Simulation summary

Task: estimate the rev-vdW-DF2 result for subsurface interstitial N under the Ti(0001) surface (1.9 N atoms/nm², most stable site 2.15 to 4.3 Å deep) (remark: magnetic, but relaxed without spin).
Answer: lowest of three vibrational eigenfrequencies with only the N atom free to move 529 cm-1, N vib. freq. (fixed host, 2nd highest of 3 modes) 532 cm-1 and frequency ν of the stiffest of the three localized N modes with the host held fixed 555 cm-1